DFT results

With PBE, we obtain for NbMoSi in P-62m a N(E) within ~0.2 eV of E_F of 0.409 states/eV per atom.
With PBEsol, we obtain for Al2IrRh in P4/mmm, #123 (on the lattice of RhCoAl2) a N(E) within ~0.2 eV of E_F of 0.242 states/eV per atom and a mean carrier speed at the Fermi energy of 4.742 10⁵ m/s.
Calculations on magnesium dioxide (MgO2) in Fm-3m, #225 with PBE yield a N(E) within ~0.2 eV of E_F of 1.128 states/eV per atom, a mean carrier speed at the Fermi energy of 3.785 10⁵ m/s and a relative total energy (R-3m phase taken as zero) of 583.6 meV atom⁻¹.
Calculations on In4Ta3Zr3 in Amm2, #38 with PBE yield a N(E) within ~0.2 eV of E_F of 0.806 states/eV per atom.
Calculations on CoCu2 in I4/mmm with PBEsol yield a N(E) within ~0.2 eV of E_F of 0.824 states/eV per atom, a mean carrier speed at the Fermi energy of 3.544 10⁵ m/s, a spin polarization near the Fermi level of -61.65 % and a largest local magnetic moment (spin contribution) of 1.575 μB.
With r²SCAN, we obtain for GaMo2C MAX phase in P6_3/mmc, #194 (+1.5% biaxial strain in the (0001) plane) a N(E) within ~0.2 eV of E_F of 0.532 states/eV per atom.
With PBE, we obtain for SnSi2 in P6/mmm a N(E) within ~0.2 eV of E_F of 0.553 states/eV per atom, a mean carrier speed at the Fermi energy of 11.07 10⁵ m/s and a relative total energy (Imm2 phase taken as zero) of 315.4 meV atom⁻¹.
With PBEsol, we obtain for AgCuCoSn in F-43m (at 2.5 GPa) a N(E) within ~0.2 eV of E_F of 0.680 states/eV per atom, a mean carrier speed at the Fermi energy of 4.670 10⁵ m/s and a spin polarization near the Fermi level of -28.29 %.
With PBE, we obtain for Pt2GeSi in Pmc2_1, #26 (+1.5% biaxial strain in the (001) plane) a N(E) within ~0.2 eV of E_F of 0.263 states/eV per atom, a strain energy of 4.828 meV atom⁻¹ and an average of the two in-plane principal stresses (tension taken as positive) of 3.305 GPa.
Calculations on Co5Ir3 in Cmm2, #35 with PW91 yield a N(E) within ~0.2 eV of E_F of 1.453 states/eV per atom, a spin polarization near the Fermi level of -5.42 % and a largest local magnetic moment (spin contribution) of 1.243 μB.
With PBE, we obtain for Fe3Co2Pd5 in C2/m (+1.6% biaxial strain in the (100) plane) a N(E) within ~0.2 eV of E_F of 0.931 states/eV per atom, a spin polarization near the Fermi level of -69.70 %, a largest local magnetic moment (spin contribution) of 3.039 μB, a strain energy of 6.383 meV atom⁻¹ and an average of the two in-plane principal stresses (tension taken as positive) of 4.657 GPa.
With r²SCAN, we obtain for NbCo2Al in P4/mmm a N(E) within ~0.2 eV of E_F of 0.657 states/eV per atom and a mean carrier speed at the Fermi energy of 4.240 10⁵ m/s.
With r²SCAN, we obtain for Al5Ta3 in Pmmm, #47 (+2.4% biaxial strain in the (010) plane) a N(E) within ~0.2 eV of E_F of 0.428 states/eV per atom, a strain energy of 13.30 meV atom⁻¹ and an average of the two in-plane principal stresses (tension taken as positive) of 5.465 GPa.
With PBE, we obtain for CrZrHfN3 in Imm2, #44 (remark: doubtful) a N(E) within ~0.2 eV of E_F of 0.448 states/eV per atom.
Calculations on Ag3YB in Pm-3m, #221 with LDA yield a N(E) within ~0.2 eV of E_F of 0.390 states/eV per atom.
With PBE, we obtain for a 2D slab of W2NbS6 (+2% biaxial strain in its plane) a N(E) within ~0.2 eV of E_F of 0.292 states/eV per atom.
With r²SCAN, we obtain for MoWNbSi6 in Fmm2, #42 (+1.2% biaxial strain in the (001) plane) a N(E) within ~0.2 eV of E_F of 0.278 states/eV per atom, a strain energy of 6.507 meV atom⁻¹ and an average of the two in-plane principal stresses (tension taken as positive) of 6.179 GPa.
With rSCAN, we obtain for NbTi2N3 in P-3m1, #164 (on the lattice of Zr2NbN3) a N(E) within ~0.2 eV of E_F of 0.555 states/eV per atom.
With r²SCAN, we obtain for Pt in Fm-3m a N(E) within ~0.2 eV of E_F of 1.749 states/eV per atom and a mean carrier speed at the Fermi energy of 4.361 10⁵ m/s.
With r²SCAN, we obtain for γ′-tetranickel nitride (-0.5% biaxial strain in the (110) plane) a N(E) within ~0.2 eV of E_F of 1.274 states/eV per atom, a spin polarization near the Fermi level of -65.08 % and a largest local magnetic moment (spin contribution) of 0.761 μB.
With r²SCAN, we obtain for Co6MoNb in P-6m2, #187 (at 2.5 GPa) a N(E) within ~0.2 eV of E_F of 0.903 states/eV per atom.
With WC, we obtain for Ga2Pt3La in P6/mmm, #191 a N(E) within ~0.2 eV of E_F of 0.357 states/eV per atom.
Calculations on A15 V3Ge in Pm-3n (-1.5% biaxial strain in the (001) plane) with PBEsol yield a N(E) within ~0.2 eV of E_F of 1.342 states/eV per atom, a strain energy of 2.963 meV atom⁻¹ and an average of the two in-plane principal stresses (tension taken as positive) of -3.952 GPa.
Calculations on MoN in P63/mmc (-3% biaxial strain in the (0001) plane) with r²SCAN yield a N(E) within ~0.2 eV of E_F of 0.355 states/eV per atom.